Computed values

1. rutile-type WO2, +3% isotropic strain within the (001) plane: PBEsol theoretical band gap 0.00 eV
2. In2AsAlN4 [Pm, #6]: LDA theoretical band gap 0.26 eV
3. α-quartz SiO2: GW (G0W0@PBE) theoretical band gap 8.70 eV [observed: band gap = 9.0 eV (quartz, approximate)]
4. delta-MgB2H8, -0.5% isotropic strain within the (100) plane: r2SCAN theoretical band gap 5.80 eV